[r2SCAN] amorphous silicon yttrium aluminum oxynitride (Si0.47Y0.41Al0.12O0.922N0.542) (remark: a learned potential made the glass): formation energy per atom = -2.565 eV/atom
[r2SCAN] amorphous Si73Y27 oxynitride with 12% N (remark: a learned potential made the glass): formation energy per atom = -2.902 eV/atom
[r2SCAN+D3] amorphous Te0.66Ge0.17Sb0.17 (remark: a learned potential made the glass): formation energy per atom = 0.023 eV/atom
[r2SCAN] amorphous silicon strontium aluminum oxynitride (Si0.59Sr0.28Al0.13O1.183N0.315) (remark: a learned potential made the glass): formation energy per atom = -2.653 eV/atom
[r2SCAN] amorphous Si0.66Mg0.34O1.66 (remark: a learned potential made the glass): formation energy per atom = -2.906 eV/atom
[r2SCAN+D3] amorphous Te0.78As0.17Ge0.05 (remark: a learned potential made the glass): formation energy per atom = 0.101 eV/atom
[r2SCAN] amorphous Si78La22 oxynitride with 12% N (remark: a learned potential made the glass): formation energy per atom = -2.827 eV/atom
[r2SCAN] amorphous lanthanum silicon oxynitride (La0.56Si0.44O1.451N0.179) (remark: a learned potential made the glass): formation energy per atom = -3.189 eV/atom
[r2SCAN+D3] amorphous As27Ge20Si10Te43 (remark: a learned potential made the glass): formation energy per atom = 0.070 eV/atom
[r2SCAN] amorphous Si0.84Al0.11Ti0.05O1.94 (remark: a learned potential made the glass): formation energy per atom = -2.934 eV/atom
[r2SCAN] amorphous silicon yttrium titanium oxynitride (Si0.8Y0.15Ti0.05O1.003N0.615) (remark: a learned potential made the glass): formation energy per atom = -2.276 eV/atom
[r2SCAN+D3] amorphous S0.402Ge0.31Si0.2Se0.088 (remark: a learned potential made the glass): formation energy per atom = -0.280 eV/atom
[r2SCAN] amorphous Si0.45Ta0.33Al0.22O2.06 (remark: a learned potential made the glass): formation energy per atom = -2.950 eV/atom
[r2SCAN] amorphous Al56Si31Mg13 oxide (remark: a learned potential made the glass): formation energy per atom = -3.020 eV/atom
[r2SCAN] amorphous Al68Ta25Si7 oxide (remark: a learned potential made the glass): formation energy per atom = -3.047 eV/atom
[r2SCAN] amorphous Sr0.39Al0.33Sc0.19Si0.09O1.35 (remark: a learned potential made the glass): formation energy per atom = -3.269 eV/atom